Crystal, Symmetry, System, Theory, Remark, Result
CdAg4Ge2S7, "Cc, #9", "substitutional Ni impurity at the Ag site (site 4 of 4), 1 of 8 replaced", r2SCAN, -, net spin moment of the cell 1 μB; largest spin moment on one atom 0.897 μB
In2Ti2N, "R-3m, #166", -, PET-OMAD-S (machine-learned potential), -, volume 16.0 Å³/atom
MnPS3 (manganese phosphorus trisulfide), "C2/m, #12", "substitutional Sn impurity at the Mn site, 1 of 6 replaced", rev-vdW-DF2, -, substitution energy 0.78 eV
ZnNi8Si2, "Immm, #71", -, PBEsol, without LO-TO splitting, highest zone-center phonon 393 cm-1